{"formula": "Cs2TlTaS4", "sg": "Aem2, no. 39", "xc": "r2SCAN+rVV10", "volume per atom [Å³ per atom]": 33}
{"formula": "MgMn2Cr2O8", "sg": "C2/m, no. 12", "xc": "DFT (r2SCAN)", "mass per unit volume [g/cm3]": 4.86, "energy of cohesion [eV atom⁻¹]": 5.13}
{"formula": "Zn3PCl3", "sg": "Pm", "xc": "hybrid DFT (HSE06)", "theoretical Eg [eV]": 2.8}
{"formula": "Mn2Fe4Ir3Pt3", "sg": "P4/mmm, no. 123", "xc": "DFT-PBE", "total magnetic moment per atom [μB per atom]": 0.0}
{"formula": "Ag3F8", "sg": "P-1, no. 2", "xc": "DFT (r2SCAN)", "maximum magnetic moment on an individual atom [μ_B]": 0.53, "μ_0M_s [T]": 0.00, "E(lowest non-FM order) − E(FM) [meV per magnetic atom]": -8}
{"formula": "MgMn5As4", "sg": "Ima2, no. 46", "xc": "DFT (r2SCAN)", "mass per unit volume [g/cm3]": 4.65, "energy of cohesion [eV atom⁻¹]": 3.40}
{"formula": "KLuO2", "sg": "R-3m, no. 166", "xc": "hybrid DFT (HSE06)", "volume per atom [Å³ per atom]": 15}
{"formula": "Ni2FeSbO6", "sg": "R3, no. 146", "xc": "hybrid DFT (HSE06)", "maximum magnetic moment on an individual atom [μ_B]": 3.99, "μ_0M_s [T]": 0.56, "E(lowest non-FM order) − E(FM) [meV per magnetic atom]": -37}
{"formula": "Sr(OH)F", "sg": "Cm, no. 8", "xc": "DD-r2SCANH with spin-orbit coupling", "smallest vertical gap relative to the band gap Eg, both from DD-r2SCANH [eV]": 0.00}
{"formula": "LiYRh4B4", "sg": "F222, no. 22", "xc": "DFT (r2SCAN)", "mass per unit volume [g/cm3]": 6.61, "energy above the lowest-energy combination of other phases [meV/atom]": 46, "energy of cohesion [eV atom⁻¹]": 5.83, "total density of states (TDOS) at EF [per eV per atom]": 0.18}
{"formula": "zinc-blende BeSe", "xc": "diffusion Monte Carlo on cohesion (with LDA's fixed nodes, against r2SCAN)", "cohesive energy correction ΔE_coh from diffusion quantum Monte Carlo [eV atom⁻¹]": -0.13}
{"formula": "TaBrCl4", "sg": "Pmmn, no. 59", "xc": "r2SCAN+rVV10", "volume per atom [Å³ per atom]": 32}